[HSE06-D3(BJ)//r²SCAN+rVV10] clean Si(001)-(2×1), neutral Bi atom on Si's site, 2.36 nm² surface cell (remark: r2SCAN+rVV10 missed its lab check; its electronic state is in doubt): energy change on moving the atom from the ninth layer to the top layer = -2.14 eV, segregation energy from the ninth to the second atomic layer, negative if favourable = -0.57 eV, segregation energy from the ninth to the third atomic layer (between the dimer rows), negative if favourable = -0.43 eV, segregation energy to the 3rd atomic layer from the 9th, under a dimer row (negative = energetically favored) = -0.07 eV, segregation energy to the 4th atomic layer from the 9th, between the dimer rows (negative = energetically favored) = -0.40 eV, E(layer 4, under a dimer row) − E(layer 9) = -0.21 eV
[r²SCAN] amorphous In-Ga oxide (In:Ga = 3:1), O atom (bonded to 2 In and 1 Ga; 2.41 Å from the defect) at interstitial H (charge -1; as a hydroxyl; nearest metals In at 2.6 Å, In at 2.7 Å, In at 2.8 Å, In at 2.9 Å and In at 3.1 Å) (remark: not checked against measurements; a learned potential made the glass; it may ionize in a larger cell; metals trap two of the electrons, and in HSE06 such forms are almost never as stable as charge +1; without the cell's charged background, about 0.2 eV higher per unit of positive charge; with the core hole its sign may differ): O 1s binding energy shift in the initial-state approximation, relative to the O mean in the pristine film = -0.34 eV, initial-state oxygen 1s core-electron binding energy minus that of the same atom without the defect = -0.38 eV
[HSE06 on r²SCAN+rVV10 geometries] Pca21-phase Hf0.5Zr0.5O2 doped with 3.12% La and 3.12% Ga (cation-site basis) and containing 1.56% compensating O vacancies (O-site basis), zero pressure, single Hf15Zr15LaGaO63 SQS realization, uniform (no nucleation or domain walls) switching via Pbcm with through-plane O displacement past the cations (remark: not checked against measurements): polarization switching barrier = 164.5 meV per formula unit
[r²SCAN+rVV10] α-cristobalite SiO2 (101) with silanol number αOH = 4.9 nm⁻² (single silanols), surface O atom (bonded to Si, and to Hf of the adsorbate; 0.3 Å below the adsorbate-free surface's top heavy atom) beside the adsorbed product of the step O-HfCl3* + H2O → O-HfCl2(OH)* + HCl (earlier: HfCl4 binds at O-H and loses Cl as HCl), θ = 0.61 nm⁻² (remark: the product may have lower forms): bonded O–Si distance = 1.62 Å, O–Hf bond length to the adsorbate = 1.92 Å
[PBEsol on HSE06 geometries] alpha-gallium nitride, complex formed by Fe substituting for Ga and a vacant N site, charge +2, spin 2, about Cs symmetry, nucleus: Ga with 4 N at 1.94 to 1.96 Å, 3.09 Å from the atom with the most spin, mean of 2 alike: ⁶⁹Ga nuclear quadrupole coupling eQV_zz/h = 5.59 MHz, integrated spin magnetization in the atom's Voronoi volume = 0.012 electrons
[scalar-relativistic CCSD(T)] neutral Au atom interacting with a neutral Pb atom in vacuum, lowest-energy state found, with respect to the isolated atoms (remark: not checked against measurements; lacks spin-orbit coupling, which matters here): pair potential V(r) at r = 2 Å = 2.096 eV, pair potential V(r) at r = 2.2 Å = -1.152 eV, pair potential V(r) at r = 2.4 Å = -2.315 eV
[HISS] O-site vacancy in amorphous quaternary In–Ga–Zn–O, In:Ga:Zn = 4:1:1, Fermi level at the conduction band edge, relative to ½O2 (remark: a learned potential made the glass; not checked against measurements): sample-to-sample standard deviation of the lowest-energy-site formation energy, charge state +2 = 0.50 eV, sample-to-sample standard deviation of the lowest-energy-site formation energy, charge state 0 = 0.17 eV
[optB88-vdW on rev-vdW-DF2 geometries] adsorbate-free Ru(0001) surface, ordered monolayer of the thiol C10H5F17S (R-SH → RS* + ½ H2, R = 1H,1H,2H,2H-perfluorodecyl), molecules packed at 3.17 per nm², 2 to a cell (remark: not checked against measurements): reaction energy per molecule relative to the uncoated surface and gas-phase molecules (negative = favorable) = -3.17 eV